Computed values

Q: What does r²SCAN give for LaCdPS (R-3m) (+1.8% shear strain between [0001] and [1-100])?
A: The calculated smallest direct gap is 1.059 eV.

Task: estimate the HSE06@PBE result for CaSr3Se4 (Pm-3m) (+3.38% shear strain between [110] and [001]).
Answer: calculated smallest direct gap 3.006 eV